| compound | case | theory | remark | result |
|---|---|---|---|---|
| sapphire (Al<sub>2</sub>O<sub>3</sub>) | substitutional Ga impurity at the Al site next to a substitutional La impurity at the Al site, charge -1, spin 1/2, about C1 symmetry, nucleus: Al with 6 O at 1.84 to 1.98 Å, 3.67 Å from the atom with the most spin | DFT-HSE06 | this charge is never the stable one | spin-up minus spin-down electron count in the atom's Voronoi cell 0.002 electrons; s-orbital spin population in the atom's PAW sphere 0.001 electrons |
| uncovered, distorted (100) face of TaN in its cubic phase | C atom (bonded to O and Co; one of 2 alike) of intact adsorbed dicobalt hexacarbonyl tert-butylacetylene, adsorbed at a surface density of 0.65 × 10¹⁴ per cm² | r2SCAN ΔSCF on r2SCAN+rVV10 geometries | its lab check passed, but had no case like this; the thin slab distorts; the surface is metastable, as it has a lower form; a lower magnetic state wasn't used; partly dissociated, with a bond stretched by over 18%; the slab is probably too thin, so it may be 0.4 eV off | C 1s binding energy (referenced to the Fermi level, calibrated to one measured line) 286.21 eV |